alpha-V2O5 in Pmmn by r2SCAN+rVV10 → mass-specific isochoric heat capacity at 298 K 0.680 kJ/(kg K)
C2H5Cl3O in Pca21 by r2SCAN+rVV10 → mass-specific isochoric heat capacity at 298 K 0.900 kJ/(kg K)
TiBa₂S₄ in Pnma by r2SCAN+rVV10 → mass-specific isochoric heat capacity at 298 K 0.354 kJ/(kg K)
Ho₂SrS₄ in Pnma by r2SCAN → mass-specific isochoric heat capacity at 298 K 0.298 kJ/(kg K)
PdSO₄ in C2/c by r2SCAN → mass-specific isochoric heat capacity at 298 K 0.476 kJ/(kg K)
BaSrMgSi2O7 in P21 by r2SCAN → mass-specific isochoric heat capacity at 298 K 0.505 kJ/(kg K)
SnSeS in C2/m by r2SCAN+rVV10 → mass-specific isochoric heat capacity at 298 K 0.304 kJ/(kg K)
NaHF₂ in Pnnm by r2SCAN → mass-specific isochoric heat capacity at 298 K 1.09 kJ/(kg K)
NaBr·2H2O in P21/c by r2SCAN+rVV10 → mass-specific isochoric heat capacity at 298 K 0.897 kJ/(kg K)
ScAgCaF₆ in P4₂nm by r2SCAN → mass-specific isochoric heat capacity at 298 K 0.639 kJ/(kg K)
NaInSi2O6 in C2/c by r2SCAN → mass-specific isochoric heat capacity at 298 K 0.583 kJ/(kg K)
PdCa₄O₆ in R3̄c by r2SCAN → mass-specific isochoric heat capacity at 298 K 0.611 kJ/(kg K)